1. fluorinated m-ZrO2(-111) with 18.0 F/nm², ligand transfer F* + HCOOH → HCOO* + HF, which hands HCOO to a top Zr atom (originally bonded to 5 F and 3 O), 1.33 nm² supercell: r2SCAN+rVV10 (remark: the product has a lower form; the starting site has a lower form; the surface is metastable, as it has a lower form) bond length of the newly formed O–Zr bond in the product state 2.11 Å